Computed values

HSE06 on r²SCAN geometries run on amorphous InGaZnO_x (In/Ga/Zn molar ratio 10/1/1), O atom (bonded to 3 In; 3.28 Å from the defect) at an O vacancy holding one H (charge +1; as H on metal; the missing O was bonded to 4 In; nearest metals In at 2.0 Å, In at 2.5 Å, In at 2.6 Å, In at 3.4 Å and In at 4.2 Å) (remark: such values missed their lab check; a learned potential made the glass) finished: electric quadrupole coupling constant C_Q of the O-17 nucleus = 4.58 MHz
HSE06 run on ordered Sc0.125Al0.875N (Cm), argon in an interstitial position, chemically ordered alloy (remark: the guest may have taken a host atom's site) finished: dNN(Ar–Al) at q = +3 = 2.41 Å, dNN(Ar–Al) at q = +2 = 2.41 Å
rev-vdW-DF2 run on SiHCl2–H bond-breaking step SiH2Cl2* → SiHCl2* + H* on Si-terminated t-WSi2(112) with 4.0 N(CH3)2 nm⁻² preadsorbed, surface cell area 1.24 nm² (remark: the barrier may be too high, as the path starts above the reactants' lowest state) finished: length of the breaking Si-H bond in the transition state = 1.66 Å, magnitude of the imaginary vibrational wavenumber at the saddle point, slab kept rigid = 79 cm⁻¹, net charge on the adsorbate at the saddle point (Bader partitioning) = -0.42 e, zero-point energy correction to the forward activation energy = -0.06 eV
r²SCAN on HSE06 geometries run on cubic diamond (C), carbon–arsenic complex (C_i–As_C), charge 0, spin 1/2, about Cs symmetry, nucleus: C with 4 C at 1.38 to 1.55 Å, 1.38 Å from the atom with the most spin (remark: its atoms moved far from the named sites; in a test radical the isotropic part was over 25% off the all-electron value) finished: isotropic ¹³C hyperfine coupling constant = -24.5 MHz, b(¹³C) (where A∥ = a + 2b) = -1.68 MHz
harmonic transition-state theory on rev-vdW-DF2 run on AlCl3(ads) → AlCl2(ads) + Cl(ads) on the Mo(110) surface (remark: this method missed its lab check on barriers; it probably has a faster way to split; no saddle, as the path falls straight to the products; further bonds break past the saddle) finished: log10(kf/s⁻¹) at 200 °C = 11.2, log10(kf/s⁻¹) at 300 °C = 11.4, log10(kf/s⁻¹) at 400 °C = 11.4, log10 kb (s⁻¹ per site, unit coverages) at 300 °C = 7.5, reactive sticking coefficient at 300 °C (log10) = 0.0
G0W0@ωB97X-D3(BJ)//ωB97X-D3(BJ) run on gaseous MoOFCl, name: chlorofluorooxomolybdenum (remark: not checked against measurements) finished: binding energy of occupied level 7, counted from the highest, with levels of like energy grouped = 13.1 eV, binding energy of occupied level 8, counted from the highest, with levels of like energy grouped = 14.0 eV, binding energy of occupied level 9, counted from the highest, with levels of like energy grouped = 14.3 eV, binding energy of occupied level 10, counted from the highest, with levels of like energy grouped = 14.5 eV, binding energy of occupied level 11, counted from the highest, with levels of like energy grouped = 14.8 eV, binding energy of occupied level 12, counted from the highest, with levels of like energy grouped = 15.2 eV
DD-PBE0 on HSE06 geometries run on baddeleyite (ZrO2), nickel on the zirconium site, charge +2, spin 1, about C1 symmetry, nucleus: Zr with 7 O at 2.03 to 2.38 Å, 2.38 Å from the atom with the most spin (remark: a lower, rearranged state exists) finished: ∫(ρ↑ − ρ↓) dV over the atom's Voronoi cell = -0.020 electrons
optB86b-vdW on r²SCAN geometries run on PtAl2 (Fm-3m), yttrium on the aluminum site, Δμi ≤ 0 and vacancy E_f ≥ 0 as the only bounds on the rich limits, no limits from other compounds (remark: not checked against measurements; may not be converged with the cell's size) finished: Y impurity formation energy in the Pt-rich limit, referenced to bulk Y = -0.85 eV, Y impurity formation energy in the Al-rich limit, referenced to bulk Y = 0.47 eV
transition-state theory on RPBE with r²SCAN+rVV10's prefactor run on Pb_1 on Au(100) (remark: the same calculation in r2SCAN+rVV10 missed its lab check on barriers; the prefactor is assumed, and may be tenfold off) finished: atomic exchange rate per path, adatom with surface atom, at 25 °C = 8.8e+07 s⁻¹, atomic exchange rate per path, adatom with surface atom, at 100 °C = 6.2e+08 s⁻¹, atomic exchange rate per path, adatom with surface atom, at 250 °C = 5.7e+09 s⁻¹, atomic exchange rate per path, adatom with surface atom, at 400 °C = 2e+10 s⁻¹
ωB97M-V/SMD//B3LYP-D4 run on hydrolytic Si–N scission mediated by aqueous H3PO4 in a SiF3-NHSi(OH)3 cluster representing silicon nitride, explicit solvation by 3 further H2O, 1 mol dm⁻³ etchant, by an associative mechanism (remark: this method missed its lab check) finished: ΔE(IM3, adduct) relative to separated reactants = -125.0 kJ/mol, electronic energy of the fourth saddle point (hydrogen transfer) measured from the separated-reactant limit = -107.0 kJ/mol, ΔE(INT4, adduct) vs. separated reactants = -106.7 kJ/mol, electronic energy of the fifth transition state relative to the separated reactants (2 H transfers) = -58.4 kJ/mol, ΔEel(INT5, adduct) vs. separated reactants = -58.5 kJ/mol, SCF energy of TS6 relative to the separated reactants, Si-O bond rupture = -59.9 kJ/mol
r²SCAN+rVV10 run on Hf_1 on Rh(110) (remark: this method missed its lab check on metal adatoms; the adatom is metastable, as it's lower once it enters or rearranges the surface; the slab's magnetism may be an artefact) finished: atomic adsorption energy with respect to the isolated atom (negative means binding) = -8.383 eV
r²SCAN+rVV10 run on HCl/a-Al2O3 (coverage 14.4 nm⁻², clean starting surface), 1.11 nm² surface cell (remark: a rebuilt layer, which a real surface needn't reach; one patch of a glass that a learned potential made) finished: mean Bader charge before modification of surface Al bonded to 1 Cl of the added atoms = 2.58 e, mean Bader charge of surface Al bonded to 1 added Cl, after modification = 2.57 e, initial mean bond distance to back-bonded O neighbors, intact bonds, for surface Al that takes up 1 added Cl = 1.788 Å, average length of the unbroken Al–O back bonds after surface modification, for surface Al atoms with 1 added Cl attached = 1.839 Å
RPBE//rev-vdW-DF2 run on reaction Ru(CH2CHCHCH2)(PhEt)* → Ru(CH2CHCHCH2)* + PhEt* on Ru(10-15) precovered with 1.2 PhEt per nm², 1.69 nm² cell, PhEt: ethylbenzene (remark: an adsorbate's ring lies on the surface, and has nearly left its metal; the barrier may be too high, as the path starts above the reactants' lowest state; the saddle has no imaginary mode on a rigid slab) finished: reaction barrier measured from the adsorbed reactant = 0.88 eV
ωB97M-V/SMD//B3LYP-D4 run on rupture of the Si–Si bond in SiF3-SiH3 (a cluster representing silicon) by hydrolysis in aqueous medium with H3PO4 as promoter, explicit solvation by 3 further H2O, 1 mol dm⁻³ etchant, by an associative mechanism (remark: this method missed its lab check) finished: ΔE‡_elec(gas) contribution to ΔG‡ (25 °C) = 121.5 kJ/mol, continuum solvation correction ΔΔG_solv to the free-energy barrier at 25 °C = -61.6 kJ/mol, zero-point correction to the Gibbs free energy barrier at 25 °C = 1.2 kJ/mol, thermal enthalpy contribution to the Gibbs free energy of activation at 25 °C = -2.6 kJ/mol, entropic barrier −TΔS‡ at 25 °C = 60.0 kJ/mol
RPBE on rescaled r²SCAN geometries run on an extra Ar atom in amorphous WN, mean over cells, without zero-point energy (remark: not checked against measurements; a most stable site has a host atom moved to another place, and a lower one may have been missed; leaves out a cell with no converged saddle; for H in metallic glasses such barriers are mostly above the measured ones; a learned potential made the glass) finished: activation energy for diffusion = 4.45 eV
r2SCAN run on a-In-Zn-O (cation ratio In:Zn = 1:3), Zn atom (bonded to 4 O; 2.36 Å from the defect) at interstitial H (charge -1; as a hydroxyl; nearest metals Zn at 2.4 Å, Zn at 2.9 Å, In at 2.9 Å, Zn at 2.9 Å and In at 3.0 Å) (remark: not checked against measurements; a learned potential made the glass; it may ionize in a larger cell; metals trap two of the electrons, and in HSE06 such forms are almost never as stable as charge +1; includes a lasting rearrangement of the glass; without the cell's charged background, about 0.2 eV higher per unit of positive charge; with the core hole its sign may differ) finished: initial-state Zn 1s core-level shift (CLS) from the mean Zn binding energy in the defect-free film = -0.30 eV, initial-state ΔBE(Zn 1s) vs. the same atom without the defect = -0.43 eV
HSE06 run on oxygen vacancy (V_O) in the vicinity of the β-Ga2O3(-201)/amorphous SiO2 interface, site 6.1 Å inside β-Ga2O3, measured from interface 2, coordinated by 4 Ga (remark: one site in one model; not converged with the cell's size; an unsure charge correction; this method missed its lab check) finished: effective electron correlation energy, U_eff, of the defect in charge state +1 = -0.92 eV
optB88-vdW//rev-vdW-DF2 run on breakdown of CH2CCHC(CH)O already adsorbed on Al/Ru-terminated RuAl(110) into CH2CCHCO* and CH* (remark: the same calculation in rev-vdW-DF2 missed its lab check) finished: reaction barrier measured from the adsorbed reactant = 0.56 eV
transition-state theory on r²SCAN+rVV10 run on amorphous Na2Si2O5, reaction Si-O + HF → Si-F + H-O of one molecule with one Si-O bond, at one 1.57 Å bond picked for a low transition state, with the attacked Si bonded to 4 O, and the leaving O to 1 Si and 3 Na at angles of 94°, 99° and 127° to the bond (remark: not checked against measurements; a learned potential made the glass; other bonds change too; the search is unsure in glasses with a metal; rough, as the saddle's unstable mode wasn't resolved; the attacked bond doesn't fully break; a higher saddle may lie on the way; no tunnelling or back reaction) finished: reaction rate per bond at 400 °C in equilibrium with a gas reservoir at 1 bar (log10 of the value in s⁻¹) = 10.8, reaction rate per bond at 900 °C in equilibrium with a gas reservoir at 1 bar (log10 of the value in s⁻¹) = 8.6
transition-state theory with Eckart tunneling on CCSD(T)//ωB97X-D3(BJ) run on the gas-phase protolysis Ti(OH)I3 + H2O → Ti(OH)2I2 + HI (remark: the same calculation in ωB97M-V missed its lab check on rates; a structure keeps a stray imaginary mode; its basis overbinds saddles with such heavy atoms, so the barrier is probably too low) finished: log₁₀[k∞(100 °C)/(cm³ molec⁻¹ s⁻¹)] = -19.2, log₁₀[k∞(200 °C)/(cm³ molec⁻¹ s⁻¹)] = -18.0, log₁₀[k∞(300 °C)/(cm³ molec⁻¹ s⁻¹)] = -17.1, log₁₀[k∞(400 °C)/(cm³ molec⁻¹ s⁻¹)] = -16.5
HSE06-D3(BJ) on r²SCAN+rVV10 geometries run on a bilayer of H-WSTe (S-W-Te from the bottom) in AbA CaC stacking, sites lettered from the bottom, anions in capitals (remark: not checked against measurements; sensitive to the layer spacing, which this method didn't relax) finished: ΔE_tot w.r.t. AbA BcB stacking = 27.46 meV per unit cell
r²SCAN ΔSCF on r²SCAN+rVV10 geometries run on a-Si3N4 with 4.3 NH2/nm² and 4.3 NH/nm², C atom (bonded to 3 H and N; one of 6 alike) of intact adsorbed ZrCp(NMe2)3, θ = 0.86 nm⁻² (remark: not checked against measurements; one small patch, and a learned potential made the glass; the surface is metastable, as it has a lower form; partly dissociated, with a bond stretched by over 18%; a bond of the surface opens) finished: C 1s core-level shift relative to C bonded to 3 H and N in gas-phase ZrCp(NMe2)3 = -0.57 eV, initial-state part of the C 1s shift (relative to C bonded to 3 H and N in gaseous ZrCp(NMe2)3) = 0.24 eV
r2SCAN run on B1 MgO, nickel on the magnesium site, most stable configuration of each charge state (remark: the supercell may bias an open shell's anisotropy; not checked against measurements) finished: lowest principal value of the elastic dipole tensor for q = +1, EF = E_VBM (positive = expansive) = -3.1 eV, elastic dipole tensor, middle principal component, q = +1, EF at VBM, positive if the defect expands the lattice = -3.1 eV, elastic dipole tensor, max. principal value (q = +1, EF at VBM, > 0 for expansion) = 0.9 eV
ωB97M-V//r²SCAN+rVV10 run on α-cristobalite SiO2(101) with 4.9 single silanols per nm², reaction O-H* + Hf(MeCp)2Me(OMe) → O-Hf(MeCp)Me(OMe)* + MeCpH (first ligand exchange), 1.63 nm² cell (remark: r2SCAN+rVV10 missed its lab check on barriers) finished: activation energy (largest minimum-to-saddle rise) = 1.32 eV, transition state energy with respect to the isolated reactants = 0.08 eV, reverse reaction barrier, largest minimum-to-saddle-point rise = 0.95 eV
B2GP-PLYP-D3(BJ)//ωB97X-D3(BJ) run on the gas-phase dissociative electron attachment e⁻ + ZrCl4(NCMe) → ZrCl3(NCMe)⁻ + Cl, NCMe: acetonitrile (remark: not checked against measurements) finished: thermodynamic energy threshold E_thr at 0 K = 1.79 eV
r2SCAN run on w-AlN, hydrogen–zirconium complex (H_i–Zr_Al), charge 0, Cs symmetry, local vibrational mode: the 3rd highest of 3 finished: change in harmonic wavenumber upon deuteration at the defect's H site = -337.4 cm⁻¹, harmonic isotopic frequency ratio ω_H/ωD (D substituted for the H atom of the defect) = 1.357
PBEsol on HSE06 geometries run on zinc-blende GaAs, tellurium–arsenic complex (Te_As–As_Ga), charge 0, spin 1/2, about C3v symmetry, nucleus: Ga with 4 As at 2.44 to 2.45 Å, 7.13 Å from the atom with the most spin, mean of 3 alike finished: ∫(ρ↑ − ρ↓) dV over the atom's Voronoi cell = 0.007 electrons
optB86b-vdW on r²SCAN geometries run on Ru2Al3 (I4/mmm), Cu on Al's site, the lowest of the inequivalent sites, rich limits set by the pure elements or spontaneous vacancies, ignoring other compounds (remark: not checked against measurements) finished: Cu impurity formation energy in the Ru-rich limit, referenced to bulk Cu = 0.52 eV, Cu impurity formation energy in the Al-rich limit, referenced to bulk Cu = 1.64 eV
HSE06 run on tetragonal SrTiO3 (I4/mcm), ruthenium on the titanium site, charge +1, spin 3/2, about C1 symmetry, nucleus: O with 1 Ru at 1.95 Å, 1 Ti at 1.98 Å and 2 Sr at 2.68 to 2.69 Å, 1.95 Å from the atom with the most spin (remark: some of the distortion may be the host's own) finished: p contribution to the site's PAW-sphere spin magnetisation = 0.079 electrons
r²SCAN+rVV10 run on H2 on Si(110) whose top Si atoms each carry one H, undissociated, 0.80 molecules/nm² finished: Bader net charge on the adsorbed molecule or its fragments = 0.00 e, vacuum energy level shift on adsorption = -0.01 eV
rev-vdW-DF2 run on adsorbed SiH2F on the silicon-terminated (210) surface of HfSi (indexed with b < c < a) finished: minimum Si(ads)-Si(surf) bond distance = 2.34 Å, shortest Si-Hf distance (adsorbate Si, surface Hf) = 2.70 Å, shortest H-Hf distance (adsorbate H, surface Hf) = 2.07 Å, d_F–Si of the adsorbed species = 1.61 Å, maximum Si–H bond distance in the adsorbate = 1.59 Å
DD-r²SCAN run on zinc-blende GaP (F-43m), niobium on the gallium site, net spin moment: 1 μB for charge +1, 2 μB for charge 0 (remark: such values missed their lab check) finished: emission FWHM at 0 K for electron capture in charge state +1 = 0.14 eV, FWHM at 0 K of the luminescence from hole capture by a centre of charge 0 = 0.14 eV